Calculated properties

Compound, Space group, Method, Result
La6Pt5, C2/m, r2SCAN, states at the Fermi level per eV per atom of its element (La 5d) 0.85; states at the Fermi level per eV per atom of its element (La 4f) 0.11; states at the Fermi level per eV per atom of its element (Pt 5d) 0.062
Ga2PbBr4, "Cmmm, #65", r2SCAN+rVV10, electron density of states mass 0.41 m_e; effective density of conduction states at 300 K 6.5e+18 per cm³; distance to the next conduction band 0.00 eV; hole mass 0.29 m_e; hole density of states mass 0.29 m_e; effective density of valence states at 300 K 3.9e+18 per cm³
Cs2MnSiS4, Fddd, r2SCAN+rVV10, nearest neighbours (Si–S) 2.14 Å; nearest neighbours (Mn–S) 2.39 Å; nearest neighbours (Cs–S) 3.52 Å
tetrahydroxydiboron (H4B2O4), "P21/c, #14", r2SCAN+rVV10, hole mass (at 8° from [101]) 4.1 m_e; hole mass (along b) 4.4 m_e; hole mass (at 10° from [10−1]) 22 m_e